DFT results

With r2SCAN+rVV10, we obtain for an N atom (bonded to 3 H, and to W of the surface) of intact adsorbed NH3 on clean (110) surface of tungsten (adsorbed at a surface density of 0.88 × 10¹⁴ per cm²) a bond length N-H of 1.02 Å, a bond length N-W (to the surface) of 2.27 Å and a height above the adsorbate-free surface's top heavy atom of 2.4 Å.
With r2SCAN+rVV10, we obtain for a surface N atom (bonded to H and 3 Al; level with the adsorbate-free surface's top heavy atom) beside the adsorbed product of the step N2H4 → NHNH2* + H* (N2H4 dissociates at a bond to H) on bare AlN(10-10) surface (adsorbed at a surface density of 1.08 × 10¹⁴ per cm²) (remark: the product may have lower forms) a bond length N-H of 1.02 Å, a shortest bond length N-Al of 1.88 Å and a longest bond length N-Al of 1.92 Å.
With r2SCAN+rVV10, we obtain for an N atom (in C8H25HfN4; bonded to H, 2 C and Hf; donating an H bond to O) of reacted Hf(NMe2)4 (turned into C8H25HfN4 (with H from the slab, on N and O)) on aminated monoclinic HfO2(001), with 3.8 bridging NH2 and 3.8 bridging OH per nm² (coverage 0.95 per nm²) (remark: the surface is metastable, as it has a lower form; other products may be lower) a bond length N-H of 1.03 Å, a bond length N-C of 1.47 Å, a bond length N-Hf of 2.43 Å, a hydrogen-bond length from H to its acceptor (donated to O) of 1.79 Å and a height above the adsorbate-free surface's top heavy atom of 1.9 Å.
With r2SCAN+rVV10, we obtain for an N atom (bonded to H, C and Si; one of 2 alike) of intact adsorbed SiH2(NHtBu)2 on Ru(0001)-(1×1)-H with H in all fcc hollows (adsorbed at a surface density of 0.63 × 10¹⁴ per cm²) (remark: at best metastable, as a reacted form is lower) a bond length N-H of 1.01 Å, a bond length N-C of 1.48 Å, a bond length N-Si of 1.72 Å and a height above the adsorbate-free surface's top heavy atom of 3.4 Å.